Calculated properties

Calculations on the point defect N_{O} in bixbyite diindium trioxide (space group Ia3̄) (charge state -1) with DFT-PBEsol yield a shortest N–In interatomic distance of 2.10 Å, a k_stretch(N–In) for the nearest In of 9.6 eV/Å², a distance from N to each of its 2nd to 3rd closest In neighbors of 2.14 Å, a N–In stretching force constant for the 2nd to 3rd nearest In atoms of 7.5 eV/Å², a d(N–In) for the 4th nearest In atom of 2.16 Å and a k_stretch(N–In) for the 4th nearest In of 6.9 eV/Å².